{"formula": "wurtzite InN", "sg": "P63mc", "case": "interstitial W", "xc": "r²SCAN", "tungsten Bader net charge at a total defect charge of +4 [e]": 2.26}